{"formula": "CuGaLa", "sg": "#189", "case": "(10-10) slab, 6.1 Å thick layer", "xc": "r2SCAN+SOC", "remark": "doubtful: it includes the strain energy of another functional's geometry", "surface energy γ [J/m2]": 1.14}
{"formula": "orthorhombic CuGeO3", "case": "Bi atom occupying a Ge lattice site, 25% Bi doping", "xc": "rVV10", "remark": "not the ground state", "net μ_spin per cell [Bohr magnetons]": 2.909, "largest atomic spin magnetic moment [Bohr magnetons]": 0.492}
{"formula": "Mo5Nb3Ti", "sg": "#44", "xc": "PET-MAD-S 1.6 (machine-learned potential)", "ΔH_f [eV per atom]": -0.08}
{"formula": "Ag2AlBSe4", "sg": "#82", "case": "(100) slab, 11.5 Å thick layer", "xc": "MACE-MPA-0 (machine-learned potential)", "surface energy γ [J/m2]": 0.54}
{"formula": "Sr2InNbO6", "sg": "P21/c", "case": "(010) surface, 8.6 Å film", "xc": "DFT-PBEsol", "surface energy γ [J/m2]": 1.17}
{"formula": "Al2N3Sc", "sg": "#187", "case": "neutral Al monovacancy (site 3 of 3), 48-atom supercell, referenced to the pure elements", "xc": "r2SCAN+D3(BJ)", "remark": "doubtful: it includes the strain energy of another functional's geometry", "E_f [eV]": 7.91}
{"formula": "RhTa", "sg": "#129", "xc": "DFT-HSE06", "density of states N(E) averaged over approximately E_F ± 0.4 eV [states/eV per atom]": 0.640}
{"formula": "ordered TaW0.5Mo0.5Se4", "sg": "#156", "case": "vanadium atom occupying a Ta lattice site (site 2 of 2), sublattice concentration 1/6", "xc": "HSE06+D3(BJ)", "remark": "doubtful: it includes the strain energy of another functional's geometry", "substitutional energy [eV]": -0.49}